Relaxed structures from a DFT study of gaseous MnCp(CO)2(NH3); name: amminedicarbonyl(cyclopentadienyl)manganese

They can include metastable forms and fragments. An ion may have rearranged or come apart. Learned potentials proposed many of the starting structures.

The neutral form of MnCp(CO)2(NH3) (7 C, 8 H, 1 Mn, 1 N and 2 O atoms, singlet), relaxed in ωB97X-D3(BJ):
19
pbc="F F F"
Mn -0.098 -0.315 -0.326
C 0.351 1.763 0.018
C 0.545 1.052 1.23
C -0.673 0.433 1.61
C -1.651 0.776 0.616
C -1.024 1.59 -0.359
H 1.095 2.359 -0.511
H 1.492 0.968 1.768
H -0.846 -0.161 2.507
H -2.697 0.473 0.617
H -1.505 2.021 -1.236
C -1.094 -1.797 -0.317
O -1.804 -2.708 -0.293
C 0.051 -0.302 -2.105
O 0.093 -0.228 -3.257
N 1.702 -1.345 -0.031
H 1.775 -1.686 0.922
H 2.5 -0.744 -0.207
H 1.788 -2.148 -0.645

The cation of MnCp(CO)2(NH3) (7 C, 8 H, 1 Mn, 1 N and 2 O atoms, charge +1, doublet), relaxed in ωB97X-D3(BJ):
19
pbc="F F F"
Mn -0.035 -0.218 -0.344
C -1.219 -0.023 1.434
C -1.609 0.944 0.457
C -0.484 1.796 0.223
C 0.591 1.337 1.028
C 0.138 0.214 1.775
H -1.854 -0.806 1.849
H -2.6 1.05 0.017
H -0.457 2.652 -0.452
H 1.591 1.773 1.065
H 0.727 -0.365 2.487
C -0.998 -1.779 -0.769
O -1.609 -2.702 -1.007
C -0.228 0.279 -2.149
O -0.371 0.606 -3.224
N 1.836 -1.078 -0.58
H 2.08 -1.637 0.235
H 2.554 -0.36 -0.654
H 1.946 -1.683 -1.39

The anion of MnCp(CO)2(NH3) (7 C, 8 H, 1 Mn, 1 N and 2 O atoms, charge -1, doublet), relaxed in ωB97X-D3(BJ):
19
pbc="F F F"
Mn -0.554 -0.02 -0.437
C -0.026 2.072 -0.001
C 0.26 1.304 1.161
C -0.946 0.683 1.585
C -1.999 1.107 0.707
C -1.425 1.971 -0.271
H 0.697 2.643 -0.583
H 1.247 1.158 1.604
H -1.058 0.015 2.44
H -3.049 0.826 0.79
H -1.951 2.46 -1.092
C -0.886 -1.742 -0.324
O -1.068 -2.904 -0.244
C 0.353 -0.345 -1.91
O 0.986 -0.592 -2.872
N 2.59 -2.123 0.066
H 2.108 -3.014 0.154
H 2.881 -2.069 -0.907
H 1.841 -1.431 0.134

The neutral form of Mn(CO)2(NH3) (2 C, 3 H, 1 Mn, 1 N and 2 O atoms, quartet), relaxed in ωB97X-D3(BJ):
9
pbc="F F F"
Mn -0.134 0.049 -0.152
C -1.924 0.573 -0.465
O -2.968 0.931 -0.804
C -0.028 0.574 -1.966
O -0.117 0.93 -3.06
N 1.125 -0.674 1.407
H 1.646 0.085 1.835
H 0.593 -1.127 2.144
H 1.806 -1.343 1.06

The cation of Mn(CO)2(NH3) (2 C, 3 H, 1 Mn, 1 N and 2 O atoms, charge +1, quintet), relaxed in ωB97X-D3(BJ):
9
pbc="F F F"
Mn -0.182 0.081 -0.234
C -2.169 0.587 -0.291
O -3.259 0.866 -0.32
C 0.239 0.577 -2.178
O 0.472 0.85 -3.244
N 1.054 -0.642 1.348
H 1.514 0.108 1.861
H 0.532 -1.176 2.041
H 1.8 -1.251 1.016

The anion of Mn(CO)2(NH3) (2 C, 3 H, 1 Mn, 1 N and 2 O atoms, charge -1, quintet), relaxed in ωB97X-D3(BJ):
9
pbc="F F F"
Mn -0.116 0.089 -0.135
C -1.912 0.246 -0.741
O -2.943 0.435 -1.244
C 0.07 1.14 -1.71
O 0.01 1.767 -2.687
N 1.051 -0.79 1.41
H 1.528 -1.649 1.113
H 1.8 -0.181 1.756
H 0.512 -1.057 2.239
